{"formula": "bare Ge(100), with buckled dimers (p(2×2))", "case": "band of the Mo-O stretch of O bonded to Ge and Mo (one mode per cell) at the reacting site after the step MoO2Cl2 → MoO2Cl* + Cl*, 1.3 nm² cell", "xc": "rev-vdW-DF2", "remark": "the product may have lower forms", "average length of the bonds undergoing the stretching vibration [Å]": 1.844}
{"formula": "low-cristobalite SiO2(101) with 4.9 single silanol groups per square nanometre", "case": "reaction O-Co(C5H5)* + H2O2 → O-Co(OOH)* + CpH (co-reactant's ligand exchange; following O-H* + CoCp2 → O-Co(C5H5)* + CpH; the grafted Co is bonded to one O and one OH of the surface), 1.63 nm² cell", "xc": "ωB97M-V//r²SCAN+rVV10", "remark": "r2SCAN+rVV10 missed its lab check on barriers; a lower path may exist; a spin crossing wasn't calculated; the reference surface isn't in its lowest form; the reference surface relaxed to a lower form; the surface rearranged as it relaxed", "transition-state energy relative to the adsorbed state [eV]": 0.81, "transition-state energy relative to the separated reactants [eV]": 0.24, "reverse barrier height with respect to the products in their adsorbed state [eV]": 0.57, "overall activation energy, largest rise from any state to a later one, with desorption included [eV]": 1.02}
{"formula": "second transition state in the aqueous oxidation of the Si-Si bond of SiF3-Si(GeH3)3 (a cluster model of SiGe) by H2O2", "case": "3 further explicit waters, etchant at 1 mol/L, multistep oxidation; at this point: 2 Si-O bonds form, Si-Si breaks, O-O breaks and H transfer", "xc": "B3LYP-D4/C-PCM", "d(Si–Si) for the bond to the leaving group [Å]": 2.449, "unsigned wavenumber of the imaginary mode [cm-1]": 476, "Si-O distance (forming bond) [Å]": 2.877, "angle between the incoming and leaving groups at the reaction center [°]": 101}
{"formula": "ordered ZnSe0.25S0.75", "sg": "P-43m", "case": "substitutional Mo impurity at the Zn site (MoZn), an ordered alloy", "xc": "r2SCAN meta-GGA", "nearest-neighbour Mo–S distance, charge state -1 [Å]": 2.50, "distance of the Mo atom from the lattice site, charge -1 [Å]": 0.45}
{"formula": "otherwise clean GaAs(001)-β2(2×4) surface", "case": "reaction Ga(C2H5)2* → GaC2H5* + H* + C2H4(g) (β-hydride elimination; the group's β H atom goes to a surface As atom that is two bonds from its site) at a threefold atom at the trench's edge and the dimer atom that it bears (Ga-H and As-Ga(C2H5)2), 2.55 nm² cell", "xc": "r²SCAN+rVV10", "remark": "the initial surface has a lower form", "zero-point energy correction to the reaction energy to the separated products [eV]": -0.19}
{"formula": "parallel-plate capacitor of wurtzite-type Al0.67Sc0.33N(0001) with both Pt(111) plates grounded", "case": "8 cation planes thick, ordered alloy with zigzag chains of the rarer cation, fcc Pt strained to fit the film, abrupt single-domain model, polarized from bottom to top, with one added H atom in the layer of cation plane 5 from the bottom, one per 55 Å², neutral cell", "xc": "spin-polarized r²SCAN+rVV10 on geometries relaxed without spin", "remark": "not checked against measurements", "formation energy of the inserted hydrogen atom relative to H2 at 0 K, uncorrected [eV]": 0.53}
{"formula": "monoclinic ZrO2", "sg": "P21/c", "case": "Cl on O's site next to interstitial F, charge +1, spin 1/2, on the O site with 3 Zr at a mean 2.09 Å, about C1 symmetry, nucleus: Cl with 1 O at 2.21 Å, 4 Zr at 2.47 to 2.92 Å and 1 F at 2.49 Å, part of the defect, 2.21 Å from the atom with the most spin", "xc": "r²SCAN on HSE06 geometries", "remark": "this charge is never the stable one", "³⁵Cl nuclear quadrupole coupling constant e²qQ/h [MHz]": -26.7, "net unpaired spin inside the atomic Voronoi polyhedron [electrons]": 0.249}
{"formula": "wurtzite gallium nitride", "case": "substitutional Ir impurity at the Ga site (IrGa), charge +1, spin 1/2, about Cs symmetry, nucleus: Ga with 4 N at 1.94 to 1.99 Å, 3.25 Å from the atom with the most spin, mean of 2 alike", "xc": "r²SCAN on HSE06 geometries", "remark": "the isotropic part lacks core polarization; in a test radical the isotropic part was over 25% off the all-electron value", "gallium-69 contact hyperfine constant [MHz]": 52.0, "anisotropic part (A∥ − a_iso)/2 of the ⁶⁹Ga hyperfine interaction [MHz]": 3.25}
{"formula": "wurtzite AlN", "sg": "P63mc", "case": "Ag on Al's site, net spin 1 μB at charge -1 and 0 μB at charge -2", "xc": "r2SCAN meta-GGA", "remark": "the carrier changes its orbital on the way; such barriers missed their lab check, and real ones can be far lower", "classical e⁻ capture barrier (CCD curve crossing, q_initial = -1) [eV]": 2.22, "Marcus barrier for conduction-band electron capture by the -1 charge state [eV]": 2.11, "Marcus activation energy for hole capture by the defect in charge state -2 [eV]": 0.90}
{"formula": "amorphous InGaZnO4 slab bearing 6.9 OH per square nanometer of surface", "case": "band of the O-H stretch of OH bonded to two Zn (one mode per cell) at the reacting site before the step O-H* + Si(OEt)4 → O-Si(OEt)3* + EtOH, 1.2 nm² cell", "xc": "DFT (PBEsol)", "remark": "one small patch, and a learned potential made the glass", "average length of the bonds undergoing the stretching vibration [Å]": 0.971}
{"formula": "CuAu-I ordered In0.5Ga0.5As", "case": "substitutional Ag impurity at the Ga site (AgGa), In and Ga in alternate (001) planes (the real alloy is mostly random), charge -2, atom: As with 1 Ga at 2.41 Å, 1 Ag at 2.55 Å and 2 In at 2.58 Å, 2.5 Å from the defect", "xc": "PBEsol ΔSCF on r²SCAN geometries", "remark": "such values missed their lab check; one k-point can split like atoms by about 0.3 eV", "As 3d binding energy shift with respect to the pristine bulk [eV]": -0.80}
{"formula": "diamond (carbon)", "case": "vacancy neighboring substitutional Sb (VC–SbC), in the lowest form on its migration path", "xc": "HSE06 hybrid DFT", "remark": "depends on the cell's size; the same calculation in r2SCAN missed its lab check", "lowest principal value of the elastic dipole tensor for q = -1, EF = E_VBM (positive = expansive) [eV]": -2.9, "middle of the three eigenvalues of the elastic dipole P, charge state q = -1, Fermi level pinned at the VBM, P > 0 for expansion [eV]": 48.4, "highest principal component of the elastic dipole tensor, P_max (charge state -1, Fermi level at the valence band maximum, positive for expansion of the host) [eV]": 48.4}
{"formula": "amorphous phase of TiSi2O6", "case": "reaction Si-O + NH3 → Si-NH2 + H-O of one molecule with one Si-O bond, at one 1.63 Å bond picked as typical, with the attacked Si bonded to 4 O, and the leaving O to 2 Si at an angle of 126° to the bond", "xc": "rev-vdW-DF2 on r²SCAN+rVV10 geometries", "remark": "the same calculation in r2SCAN+rVV10 missed its lab check on reaction energies; a learned potential made the glass; other bonds change too; the search is unsure in glasses with a metal; counted from a lower form of the glass", "energy change on reaction, starting from the free gas and the gas-free glass (negative when favoured) [eV]": 0.66}
{"formula": "initial complex of IrHF5 with BH3 on the gas-phase ligand-exchange pathway to IrH2F4 + BH2F", "case": "quartet", "xc": "r²SCAN-D4//ωB97X-D3(BJ)", "remark": "not checked against measurements; strong spin-orbit coupling is left out", "relative enthalpy ΔH at 298 K (isolated reactants taken as zero) [kJ mol⁻¹]": -89.7}
{"formula": "hexagonal lanthanum oxide", "case": "interstitial H atom neighboring a missing La atom (H(i)–v(La)), charge -2, C1 but nearly Cs symmetry, local vibrational mode: the 2nd highest of 3, a bend or wag of H across its bond to O", "xc": "r2SCAN meta-GGA", "harm. freq. [cm-1]": 629, "harmonic wavenumber after ¹⁶O → ¹⁸O isotopic substitution of one oxygen atom 0.97 Å from the defect's hydrogen [cm-1]": 627}
{"formula": "dissociation of adsorbed AlH(CH3)2 into adsorbed Al(CH3)2 and H on Al/Ni-terminated NiAl(110) at a preadsorbed Ni coverage of 22.4 nm⁻²", "case": "0.94 nm² cell", "xc": "harmonic transition-state theory on optB88-vdW//rev-vdW-DF2", "remark": "the same calculation in rev-vdW-DF2 missed its lab check on clean surfaces' barriers; the surface itself rearranges; the program warned about an electronic state; the layer rearranges into a higher form than its reference, and a lower one may exist; an adsorbed state may be short-lived; it may split as it lands", "200 °C forward rate constant, log10(k/s⁻¹)": 10.5, "300 °C forward rate constant, log10(k/s⁻¹)": 10.9, "400 °C forward rate constant, log10(k/s⁻¹)": 11.3}
{"formula": "initial complex of Nb(CH3)Cl4 with Al(CH3)3 on the gas-phase ligand-exchange pathway to Nb(CH3)2Cl3 + Al(CH3)2Cl", "case": "singlet", "xc": "PW6B95-D3(BJ)//ωB97X-D3(BJ)", "remark": "not checked against measurements", "relative enthalpy ΔH at 298 K (isolated reactants taken as zero) [kJ mol⁻¹]": -31.8}
{"formula": "interstitial H atom close to the interface between SiO2 and 4H-SiC(1-100)", "case": "1.8 Å into the amorphous SiO2 from interface 2, bonded to 1 O at charge +1, bonded to 1 C at charge -1", "xc": "HSE06 hybrid DFT", "remark": "one site in one model; the H stays a proton, with its electrons on the stack's own atoms; not converged with the cell's size; its depth differs with its charge; this method missed its lab check; includes rebonding", "ε_vert(0 → -1) − E_VBM of 4H-SiC [eV]": 2.52, "Franck-Condon shift in the final state of the 0 → -1 charge transition [eV]": 1.57, "configuration-coordinate difference ΔQ between the 0 and -1 charge states [amu^½ Å]": 6.0}
{"formula": "interstitial H in amorphous In-La-O with an In/La atomic ratio of 5/1", "case": "mean over sites", "xc": "HSE06 + transition-state theory with r²SCAN prefactors", "remark": "a learned potential made the glass; not checked against measurements", "log10(k/s⁻¹) for the lowest-barrier proton transfer between O atoms at 100 °C, q = +1": 4.9, "log10(k/s⁻¹) for the lowest-barrier proton transfer between O atoms at 250 °C, q = +1": 7.2, "log10(k/s⁻¹) for the lowest-barrier proton transfer between O atoms at 400 °C, q = +1": 8.5}
{"formula": "reaction Ir(hfac)(CO)2* → Ir(CO)2* + hfac* on Ir(211) precovered with 5.5 CH3 per nm²", "case": "1.82 nm² cell, hfac: hexafluoroacetylacetonate", "xc": "rev-vdW-DF2", "remark": "this method missed its lab check on clean surfaces' barriers", "ETS − EIS, with the adsorbed reactant as initial state [eV]": 0.48, "ETS − E(gas-phase reactant) [eV]": -2.17, "ΔΔE_TS (covered − clean, each vs. gas phase) [eV]": 1.73}
{"formula": "amorphous 1:1:4 indium-gallium-zinc oxide", "case": "O atom (neighbours Ga at 1.85 Å (which has 4 O), Zn at 1.91 Å (4 O), In at 2.11 Å (5 O)), defect-free, quenched sample 5, 1 eV broadening, energy scale calibrated to ZnO's measured peak", "xc": "r²SCAN with half a core hole", "remark": "such values missed their lab check; a learned potential made the glass", "O K-edge absorption onset at a cross section of 0.25 Mb [eV]": 531.80, "spectral centroid Ec of the oxygen K-edge absorption in the range 528 to 548 eV [eV]": 539.00, "position of the 1st of 3 absorption peaks at the O K edge [eV]": 537.1, "O K-edge XAS peak position (peak 2 of 3) [eV]": 539.3, "hν at O K-edge XAS peak 3 of 3 [eV]": 544.4}
{"formula": "atomic N adsorbed on InP(100)-(2×2), ending in P dimers with one H each", "case": "coverage 0.72 per nm²", "xc": "RPBE-D3//r²SCAN+rVV10", "remark": "not checked against measurements; at best metastable, as a reacted form is lower in r2SCAN+rVV10", "energy of adsorption, negative when adsorption is favorable [eV]": -3.97, "ΔE_ads relative to ½ N2(g) [eV]": 1.09}
{"formula": "N2H4(ads) → NH2NH(ads) + H(ads) on Ru(10-15) at a PhEt precoverage of 1.8 nm⁻²", "case": "1.69 nm² cell, PhEt: ethylbenzene", "xc": "harmonic transition-state theory on optB88-vdW//rev-vdW-DF2", "remark": "the same calculation in rev-vdW-DF2 missed its lab check on clean surfaces' barriers; any barrier to entering the layer is left out", "common logarithm of the reaction probability per surface collision from the gas phase at 300 °C, layer blocking not included": 0.0}
{"formula": "initially clean (100) surface of ZrN after 4.8 N per nm² have each been replaced by 2 O", "case": "0.84 nm² cell", "xc": "RPBE//r²SCAN+rVV10", "remark": "a rebuilt layer, which a real surface needn't reach", "Φ [eV]": 3.25, "work function shift with respect to the unmodified surface [eV]": 1.12}
{"formula": "F-terminated amorphous HfO2 (6.7 F nm⁻²)", "case": "O atom (in CHO2; bonded to C, and to Hf of the surface; one of 2 alike) of reacted HCOOH (split into CHO2 (on Hf) and H (on O)), coverage 0.84 per nm²", "xc": "r²SCAN ΔSCF on r²SCAN+rVV10 geometries", "remark": "its lab check passed, but had no case like this; one small patch, and a learned potential made the glass; the surface is metastable, as it has a lower form; other products may be lower", "O 1s binding energy (referenced to the vacuum level of the adsorbate-free surface, calibrated to one measured line) [eV]": 537.48, "O 1s chemical shift referenced to the substrate's own O 1s line [eV]": 1.85, "initial-state component of the O 1s binding energy shift with respect to the substrate line [eV]": 0.74, "final-state (screening) contribution to the O 1s binding energy shift from the substrate line [eV]": 1.11}
{"formula": "Si dangling bond (backed by one Ge, one O and one Si) with As in place of the Si near the interface of HfO2/SiO2 on Si0.5Ge0.5(001) strained to Si", "case": "0.6 Å into the Si0.5Ge0.5 from interface 1, the upper (001) face of Si0.5Ge0.5 against SiO2", "xc": "HSE06 hybrid DFT", "remark": "one site in one model", "total spin magnetization in charge state -2 [Bohr magnetons]": 0.00, "closest-neighbor bond length of the As atom, to Si, charge state -2 [Å]": 2.308, "IAO-based partial atomic charge on As at total charge -2 [e]": -0.39}
{"formula": "isolated tantalum adatom on the (111) surface of copper subjected to 1.5% tensile biaxial strain", "xc": "r²SCAN+rVV10", "nearest-neighbor Cu distance at the saddle point of the minimum-barrier hop [Å]": 2.43, "perpendicular height at the transition state for the most favourable hop, referenced to the clean surface's highest atom [Å]": 1.83, "Bader charge at the saddle point of the lowest-barrier hop [e]": 0.63, "adatom spin moment magnitude (Hirshfeld) at the lowest-barrier hopping saddle point [Bohr magnetons]": 2.08}
{"formula": "SiO2 on (001) silicon (model 3)", "case": "O atom (bonded to 2 Si at 1.61 to 1.65 Å with an angle of 162°; 4.6 Å from the defect's centre; 0.6 Å into the amorphous SiO2 from the interface) at a Si vacancy with added H (charge +1; 3.1 Å into the Si from the interface) in a stack", "xc": "PBEsol ΔSCF on HSE06 geometries", "remark": "atoms' shifts narrowly missed their lab check; one small model of the interface; atoms move off their sites", "oxygen 1s binding energy minus its average over the interior of the amorphous SiO2 lacking the defect [eV]": 0.07, "initial-state part of ΔEB(O 1s) w.r.t. the mean EB of interior sites in amorphous SiO2 with the defect absent [eV]": 0.90, "screening contribution to the O 1s binding-energy shift with respect to the average inside the a-SiO2 without the defect [eV]": -0.83}
{"formula": "HfC", "sg": "Fm-3m", "case": "cleavage on the (100) plane, cut between atomic planes 2.32 Å apart, with Hf and C outermost on both sides", "xc": "r2SCAN meta-GGA", "unrelaxed separation energy at an opening displacement of 0.15 Å [J/m2]": 0.162, "unrelaxed separation energy at an opening displacement of 0.3 Å [J/m2]": 0.527, "unrelaxed separation energy at an opening displacement of 0.45 Å [J/m2]": 0.970, "unrelaxed separation energy at an opening displacement of 0.6 Å [J/m2]": 1.420, "unrelaxed separation energy at an opening displacement of 0.8 Å [J/m2]": 1.973, "unrelaxed separation energy at an opening displacement of 1.05 Å [J/m2]": 2.535}
{"formula": "the reaction SiH2I2* → SiHI2* + H* on Si-terminated TaSi2(10-12) precovered with 15.7 F per nm²", "case": "1.53 nm² cell", "xc": "harmonic transition-state theory on rev-vdW-DF2", "remark": "this method missed its lab check on clean surfaces' barriers; the layer has a lower arrangement that the search missed; the surface itself rearranges; the layer rearranges into a lower form than its reference; the search may have missed a lower arrangement of the layer; may include a further rebuilding of the surface", "common logarithm of the reaction probability per surface collision from the gas phase at 300 °C, layer blocking not included": -10.8}
{"formula": "vanadium nitride", "sg": "P-6m2", "case": "vacancy-assisted Pt migration, on V's site, paired with a vacancy of V", "xc": "RPBE on r²SCAN geometries", "remark": "not checked against measurements; a structure wasn't relaxed in its final electronic state; activation energies built on it missed their lab check", "in-plane migration barrier, (001) plane [eV]": 2.99, "Em (3D), upper bound [eV]": 2.99, "maximum saddle-point energy of the dopant-moving jumps, with the lowest dopant–vacancy pair as zero [eV]": 2.77}
{"formula": "a-In-Ga-O (cation ratio In:Ga = 1:1)", "case": "O atom (bonded to 1 In and 2 Ga; 3.54 Å from the defect) at an O vacancy with one H 4.3 Å away (charge -1; as H on metal; the missing O was bonded to 1 In and 2 Ga; the metals nearest to the vacant site are Ga at 1.6 Å, Ga at 1.7 Å, In at 1.8 Å, Ga at 2.7 Å and Ga at 4.2 Å)", "xc": "HSE06 on r²SCAN geometries", "remark": "such values missed their lab check; a learned potential made the glass; metals trap two of the electrons, and in HSE06 such forms are almost never as stable as charge +1", "¹⁷O C_Q [MHz]": 5.88}